Compound	Space group	Theory	Result
monoclinic K2BaPuO6	P21/c, monoclinic	r2SCAN	minimum Pu–O interatomic distance 1.96 Å; minimum Ba–O interatomic distance 2.61 Å; minimum K–O interatomic distance 2.72 Å
monoclinic Ca2PbHgCl8	P2/m, monoclinic	r²SCAN+rVV10	minimum Hg–Cl interatomic distance 2.66 Å; minimum Ca–Cl interatomic distance 2.73 Å; minimum Pb–Cl interatomic distance 2.87 Å
monoclinic Sr2YScSe4	P2/m, monoclinic	r²SCAN+rVV10	minimum Sc–Se interatomic distance 2.81 Å; minimum Y–Se interatomic distance 2.87 Å; minimum Sr–Se interatomic distance 3.02 Å
monoclinic CaZnAs	C2/m, monoclinic	r2SCAN	minimum Zn–As interatomic distance 2.55 Å; minimum Ca–As interatomic distance 2.89 Å